Computed values

the intermediate in the aqueous cleavage of the Ge-F bond of Ge(OH)3-F by HF, 3 further explicit waters, etchant at 1 mol/L, associative path; at this point: adduct by B3LYP-D4/C-PCM -> r(Ge–F_leaving) 1.851 angstrom
TaF5 + GeH4 → TaHF4 + GeH3F TS (ligand exchange, gas phase), on the singlet potential energy surface by ωB97X-D3(BJ) -> forming Ge–F bond length 2.02 angstrom, Mayer bond index for the forming Ge-F bond 0.39